DFT results

La3BeAlS7 [P63]
functional: DFT-r2SCAN
electron DOS effective mass: 2.0 m_0
effective density of states in the conduction band at room temperature: 7.1e+19 per cm³
ΔE to next CB: 0.10 eV
hole effective mass mh*: 1.1 m_0
hole DOS mass mdh: 1.2 m_0
effective valence band density of states (300 K): 3.1e+19 per cm³

Cs5IBr4 [Immm]
functional: r2SCAN+rVV10
electron DOS effective mass: 0.38 m_0
effective density of states in the conduction band at room temperature: 5.8e+18 per cm³
ΔE to next CB: 0.55 eV
hole effective mass mh*: 1.6 m_0
hole DOS mass mdh: 5.5 m_0
effective valence band density of states (300 K): 3.2e+20 per cm³

PbCuP2O7 [P21/c]
functional: DFT-r2SCAN
electron DOS effective mass: 18 m_0
effective density of states in the conduction band at room temperature: 1.9e+21 per cm³
energy separation to the next conduction band of the same spin: 0.03 eV
hole effective mass mh*: 9.0 m_0
hole DOS mass mdh: 9.2 m_0
effective valence band density of states (300 K): 7e+20 per cm³

KNpN2 [C2/m]
functional: DFT-r2SCAN
electron DOS effective mass: 11 m_0
effective density of states in the conduction band at room temperature: 9.7e+20 per cm³
energy separation to the next conduction band of the same spin: 0.24 eV
hole DOS mass mdh: 29 m_0
effective valence band density of states (300 K): 4e+21 per cm³
spacing between the uppermost valence band and the next one of like spin: 0.00 eV

(SOF3)(AsF6) [Pnma]
functional: r2SCAN+rVV10
electron DOS effective mass: 0.99 m_0
effective density of states in the conduction band at room temperature: 2.5e+19 per cm³
ΔE to next CB: 0.46 eV
hole effective mass mh*: 24 m_0
hole DOS mass mdh: 25 m_0
effective valence band density of states (300 K): 3.2e+21 per cm³

ordered Ca2Ge0.5Si0.5 [R-3m]
functional: DFT-r2SCAN
electron DOS effective mass: 0.96 m_0
effective density of states in the conduction band at room temperature: 2.4e+19 per cm³
ΔE to next CB: 1.32 eV
hole effective mass mh*: 2.5 m_0
hole DOS mass mdh: 19 m_0
effective valence band density of states (300 K): 2.1e+21 per cm³

YP3O9 [Cc]
functional: DFT-r2SCAN
electron DOS effective mass: 0.56 m_0
effective density of states in the conduction band at room temperature: 1.1e+19 per cm³
ΔE to next CB: 0.65 eV
hole effective mass mh*: 8.3 m_0
hole DOS mass mdh: 11 m_0
effective valence band density of states (300 K): 8.7e+20 per cm³

Tl3Np3ZrS8 [R-3m]
functional: r2SCAN+rVV10
electron DOS effective mass: 0.56 m_0
effective density of states in the conduction band at room temperature: 1e+19 per cm³
energy separation to the next conduction band of the same spin: 0.32 eV
exchange splitting between the conduction band minima of the two spin channels: 0.35 eV
hole effective mass mh*: 0.82 m_0
hole DOS mass mdh: 1.1 m_0